First-principles data

r2SCAN+rVV10//rev-vdW-DF2 predicts that *MoO2(CH3)Br + *H → *MoO2Br + *CH4 on Mo(111) (remark: the same calculation in rev-vdW-DF2 missed its lab check) has an activation barrier from the separately adsorbed reactants of 1.02 eV.

r2SCAN+rVV10//rev-vdW-DF2 predicts that the reaction Ir(MeCp)(chd)* + O* → Ir(cyclo[CH2CHCHCHCHCH])(MeCp)* + OH* on Ir(111) precovered with 5.0 O per nm² (1.61 nm² cell, chd: 1,3-cyclohexadiene) (remark: the same calculation in rev-vdW-DF2 missed its lab check on clean surfaces' barriers) has an activation barrier from the separately adsorbed reactants of 1.31 eV.

rev-vdW-DF2 gives *CH3NC(CH3)NCH + *O → *CH3NC(CH3)NC + *OH on Ru(10-15) (remark: this method missed its lab check) an activation barrier from the separately adsorbed reactants of 1.33 eV.

optB88-vdW//rev-vdW-DF2 gives *RhF2 + *H → *RhF + *HF on Rh(111) (remark: the same calculation in rev-vdW-DF2 missed its lab check; the saddle is only one stage's, and another may be higher; DFT didn't follow the whole path) an activation barrier from the separately adsorbed reactants of 0.92 eV.